{"compound": "4H-SiC (P63mc) with Be on 1.56% of the C sites (7.6×10²⁰ cm⁻³)", "system": "periodic array of neutral dopants, site beside 4 Si (quasi-cubic), at the undoped r2SCAN lattice, site symmetry 3m, no spin-orbit coupling", "method": "HSE06 on r²SCAN geometries", "remark": "not checked against measurements; another form is close in energy, and other methods may prefer it", "dopant-induced CB edge shift (host-core reference) [eV]": 0.065, "Bloch spectral weight of the CB edge [%]": 97, "Be contribution to the conduction band minimum [%]": 0.7, "energy of the minority-spin conduction band edge relative to the majority-spin edge [eV]": 0.026}